Calculated properties

| Compound | Space group | Theory | Result |
|---|---|---|---|
| MnSbSe4 | C2/m, #12 | r2SCAN+rVV10 | maximum ρλ over the transport axes 217 ×10⁻¹⁶ Ω m² |
| Cr2MnRu | Pmmm, #47 | DFT-r2SCAN | plasma energy 3.68 eV; √⟨v_F²⟩ 3.35 ×10⁵ m/s; ρ0λ product 14.5 ×10⁻¹⁶ Ω m²; minimum unscreened plasma frequency 3.52 eV; maximum plasma frequency 3.91 eV; best-axis ρλ 12.3 ×10⁻¹⁶ Ω m² |
| Ag2PtI6 | P-31m, #162 | r2SCAN+rVV10 | in-plane (ab) electron effective mass 2.6 m₀; me* along c 1.1 m₀ |
| Zr3Ti2Bi3 | P6_3/mcm, #193 | DFT-r2SCAN | formation enthalpy -0.32 eV atom⁻¹ |
| MgNiSi2 | P2_1/m, #11 | DFT-r2SCAN | abs. cross section per particle volume (small sphere in water, 400–700 nm) 13 μm²/μm³; abs. cross section per particle volume (small sphere in water, 700–1350 nm) 7.6 μm²/μm³ |
| PrCrGe3 | P63/mmc | DFT-r2SCAN | L* value 79; CIE a* -2; b* (CIELAB color) 1; CIE 1976 a,b chroma 2 |
| Na2Ba3PaS6 | C2/m, #12 | r2SCAN+rVV10 shifted to the HSE06 gap | principal refractive index at 589 nm (3° from a) 2.17; real part of the refractive index for E ∥ b at 589 nm 2.19; refractive index approximately perpendicular to (001) at a wavelength of 589 nm 2.23 |
| Tl2US3 | P2_1/m, #11 | r2SCAN+rVV10 | cell volume per atom 27.9 A^3/atom |
| SrS2O6 | R3, #146 | r2SCAN+rVV10 | average Bader charge of Sr 1.73 e; average Bader charge of S 3.30 e; average Bader charge of O -1.39 e |
| V2CrRu | Fm-3m, #225 | DFT-r2SCAN | interband ε2 at 0.5 eV 70; interband ε2 at 0.75 eV 52; interband ε2 at 1 eV 40; interband ε2 at 1.25 eV 36; interband ε2 at 1.5 eV 33; interband ε2 at 2 eV 40 |
| Rb2MgBr4 | P2_1/m, #11 | r2SCAN+rVV10 | Bader volume averaged over Rb sites 29.2 Å3; Bader volume averaged over Mg sites 6.2 Å3; Bader volume averaged over Br sites 45.3 Å3 |
| SrMg5Sn2 | Immm, #71 | DFT-r2SCAN | theoretical band-gap energy 0.00 eV |
| CsRb2K(TeO3)2 | P321 | DFT-r2SCAN | energy separation ΔE to the next valence band 0.05 eV |
| AgPbMnBr6 | P312, #149 | DFT-HSE06 | theoretical Eg (one spin channel) 3.80 eV |
| GdRuIrSi2 | I-4m2 | DFT-r2SCAN | Bader volume averaged over Gd sites 16.4 Å3; Bader volume averaged over Ru sites 18.7 Å3; Bader volume averaged over Ir sites 22.3 Å3; Bader volume averaged over Si sites 12.9 Å3 |
| Sr4Sn3O10 | I4/mmm | r2SCAN shifted to the HSE06 gap | long-wavelength refractive index 1.88; high-frequency dielectric constant 3.53; real part of the complex refractive index at 589 nm 1.91; zero-frequency electronic birefringence Δn(0) 0.012; Δn(589 nm) 0.012; Vd 38 |